{"formula": "glassy SiTaON (30.7 at.% Si, 5.9 at.% Ta, 38 at.% O and 25.4 at.% N)", "xc": "HSE", "remark": "a learned potential made the glass", "calculated band gap including tail states [eV]": 3.184}
{"formula": "Si-Al-O glass (cation ratio Si:Al = 53:47)", "xc": "HSE", "remark": "a learned potential made the glass", "calculated band gap including tail states [eV]": 5.736}
{"formula": "glassy SiLaON (21.8 at.% Si, 18.5 at.% La, 36.4 at.% O and 23.3 at.% N)", "xc": "HSE", "remark": "a learned potential made the glass", "calculated band gap including tail states [eV]": 4.077}
{"formula": "glassy silicon aluminum titanium oxide (Si0.78Al0.12Ti0.1O1.94)", "xc": "HSE", "remark": "a learned potential made the glass", "calculated band gap including tail states [eV]": 4.915}
{"formula": "glassy silicon aluminum strontium yttrium oxide (Si0.41Al0.31Sr0.19Y0.09O1.61)", "xc": "HSE", "remark": "a learned potential made the glass", "calculated band gap including tail states [eV]": 5.511}
{"formula": "glassy SiTaON (27.4 at.% Si, 5.6 at.% Ta, 63.7 at.% O and 3.4 at.% N)", "xc": "HSE", "remark": "a learned potential made the glass", "calculated band gap including tail states [eV]": 4.062}
{"formula": "glassy SiAlON (30.2 at.% Si, 8 at.% Al, 40.1 at.% O and 21.6 at.% N)", "xc": "HSE", "remark": "a learned potential made the glass", "calculated band gap including tail states [eV]": 4.512}
{"formula": "amorphous Al45Si31Sc16La8 oxide", "xc": "r²SCAN", "remark": "a learned potential made the glass", "calculated band gap including tail states [eV]": 4.384}
{"formula": "glassy aluminum magnesium lanthanum silicon oxide (Al0.38Mg0.32La0.21Si0.09O1.385)", "xc": "HSE", "remark": "a learned potential made the glass", "calculated band gap including tail states [eV]": 5.130}
{"formula": "amorphous Al59Si41 oxynitride with 39% N", "xc": "HSE", "remark": "a learned potential made the glass", "calculated band gap including tail states [eV]": 3.993}
{"formula": "glassy SiLaYON (24.2 at.% Si, 8.7 at.% La, 6.7 at.% Y, 38 at.% O and 22.3 at.% N)", "xc": "HSE", "remark": "a learned potential made the glass", "calculated band gap including tail states [eV]": 4.162}
{"formula": "glassy SiScON (31.8 at.% Si, 4.8 at.% Sc, 48.9 at.% O and 14.6 at.% N)", "xc": "HSE", "remark": "a learned potential made the glass", "calculated band gap including tail states [eV]": 4.450}